Simulation summary

With HSE06 hybrid DFT, we obtain for the (100) surface of Zn3SSe2 (I-4m2) (3.9 Å film) an E_vac − E_VBM of 6.43 eV.

Calculations on CaCl2H12O6 (P321, no. 150) with HSE06 hybrid DFT yield an a of 7.881 Å and a lattice parameter c of 4.027 Å. In experiments on CaCl2H12O6 (P321), a = 7.86 Å.

Calculations on a neutral phosphorus-site vacancy (next to 3 Al and 1 In) in Al5InP6 (C222, no. 21) (24-atom cell) with DFT-LDA (remark: doubtful: the moment doesn't fit the electron count, so bands are partly filled on this k-mesh) yield a M_tot per cell of 0.774 μB and a maximum site-projected spin moment of 0.051 μB.

Calculations on a bromine substitutional on tellurium in SeTeY2 (P4mm, no. 99) (1 in 8) with r2SCAN meta-GGA yield an average DOS within approximately ±0.4 eV of the Fermi level of 0.469 states/eV per atom.

With rMS-RPBEl, we obtain for CoNi2Pd (100) (I-4m2, no. 119) (5.4 Å film) a maximum site-projected spin moment of 2.134 μB.

With PET-OMat-S (machine-learned potential), we obtain for a neutral sulfur-site vacancy in Au2Cs2S4Sn (Fddd, no. 70) (36-atom cell, from the pure elements) a formation enthalpy of 1.32 eV.

Calculations on Au4Cu (100) (I4/m, no. 87) (12.8 Å film) with DFT (PBEsol) yield an average DOS within approximately ±0.2 eV of the Fermi level of 0.277 states/eV per atom.

With r2SCAN meta-GGA, we obtain for the (11-20) surface of SrRuNiO6 (P312) (7.5 Å film) (remark: doubtful) a total magnetic moment per atom of 0.22 μB per atom.

With HSE06 hybrid DFT, we obtain for Cu2InSeS2 (Cc) (remark: doubtful: it includes the strain energy of another functional's geometry) an enthalpy of formation of -0.44 eV per atom.

With r²SCAN+rVV10, we obtain for GaInMn2O6 (R3, no. 146) a maximum site-projected spin moment of 4.097 μB.

Calculations on the (110) surface of Mg2Cr2O7 (C2/m) (4.9 Å film) with HSE06 hybrid DFT (remark: doubtful: the run may have ended in a false, metastable or unconverged electronic or spin state) yield an E_vac − E_VBM of 6.12 eV.

Calculations on the (11-20) surface of MgHf2C (R-3m) (9.8 Å film) with r²SCAN+SOC yield an average DOS within approximately ±0.2 eV of the Fermi level of 0.697 states/eV per atom.